Computed values

magnesium iron rhenium oxide (Mg2Fe2Re2O9) in P-3c1 by r2SCAN -> net spin moment 0.00 Bohr magnetons per atom
TiTa4C4As in P63/mmc by r2SCAN -> net spin moment 0.00 Bohr magnetons per atom
aluminum niobium vanadium telluride (Al2NbVTe6) in P1 by r2SCAN+rVV10 -> net spin moment 0.00 Bohr magnetons per atom
copper mercury oxide (CuHgO2) in P21/c by r2SCAN -> net spin moment 0.00 Bohr magnetons per atom
vanadium molybdenum oxide (VMo2O5) in P-1 by r2SCAN+U -> net spin moment 0.00 Bohr magnetons per atom
Mn-Co-Ir compound MnCo2Ir in Cmcm by r2SCAN -> net spin moment 2.17 Bohr magnetons per atom
aluminum titanium nitride (AlTi2N3) in P-3m1 by r2SCAN -> net spin moment 0.00 Bohr magnetons per atom
TiCoBi in F-43m by r2SCAN -> net spin moment 0.00 Bohr magnetons per atom